Simulation summary

Q: What does r²SCAN with HSE06 band edges give for the point defect F_O in B-niobium(V) oxide (space group C2/c) (on the 8f site with 2 Nb neighbours at a mean 1.94 Å) (remark: a further charge may be stable; this method missed its lab check)?
A: The maximum stable charge state, q_max is 1 e and the lowest stable defect charge state is 0.00 e.

Task: estimate the PBEsol ΔSCF on r²SCAN+rVV10 geometries result for a surface Ni atom (bonded to 4 Si, and to Cl of the adsorbate; 0.2 Å above the adsorbate-free surface's top heavy atom) beside intact adsorbed TiCl4 on bare NiSi(010), in the setting Pnma, whose b is the shortest axis (coverage 0.89 per nm²) (remark: its lab check passed, but had no case like this; the thin slab distorts; the surface is metastable, as it has a lower form; may be in another magnetic state; its calibration, in a metal, may not carry over; at best metastable, as a reacted form is lower).
Answer: BE(Ni 2p3/2) relative to the Fermi edge with single-line experimental calibration 852.97 eV

Q: What does r²SCAN with semicore states give for an O atom (bonded to 1 In and 2 Zn at 1.91 to 2.05 Å) in underdense amorphous InGaZnO4 of density 5.53 g/cm³ (defect-free, quenched sample 3) (remark: such values missed their lab check; a learned potential made the glass)?
A: The nuclear quadrupole coupling constant C_Q of ¹⁷O is 5.04 MHz.

Q: What does DD-RSH-CAM give for O on F's site in CaF2 (space group Fm-3m) (remark: the carriers may be the host's own; a charge may not be stable; the host's gap may be too wide; this method missed its lab check)?
A: The (3+/2+) level relative to the valence band maximum is 2.28 eV, the (3+/2+) level's depth below the conduction band minimum is 11.06 eV, the (2+/1+) level relative to the valence band maximum is 3.28 eV and the (2+/1+) level's depth below the conduction band minimum is 10.06 eV.